{"formula": "TiGe2O6", "sg": "No. 9", "xc": "r²SCAN", "mean atomic volume [Å^3/atom]": 14.6}